Q: What does r²SCAN give for ScMnNiGe2 in I-4m2, #119 (remark: metallic, and in good metals electrons carry most of the heat)?
A: The bulk over shear modulus is 2.28, the longitudinal sound speed is 5.33 km/s, the transverse sound speed is 2.80 km/s, the mean sound speed is 3.14 km/s, the Debye temperature is 372 K and the minimum lattice thermal conductivity is 0.97 W/(m K).